HfCp(NMe2)3 adsorbed on bare β-Si3N4(0001), coverage 0.67 per nm², intact | r2SCAN+rVV10 (remark: partly dissociated, with a bond stretched by over 18%; the surface is metastable, as it has a lower form; at best metastable, as a reacted form is lower in r2SCAN+rVV10) | E_def(surface) 3.38 eV | adsorbate distortion energy 7.64 eV | interaction term of the adsorption energy, with adsorbate and surface in their deformed geometries -16.89 eV | non-local van der Waals contribution to the adsorption energy -1.20 eV
N₂H₄ adsorbate on a clean GaN(101̄0) substrate, molecular adsorbate, areal density 1.01 nm⁻² | r2SCAN+rVV10 | E_def(surface) 0.46 eV | adsorbate distortion energy 0.48 eV | interaction term of the adsorption energy, with adsorbate and surface in their deformed geometries -3.09 eV | non-local van der Waals contribution to the adsorption energy -0.26 eV | ΔE_ZPE on adsorption 0.08 eV | highest harmonic wavenumber of the adsorbate 3524 cm⁻¹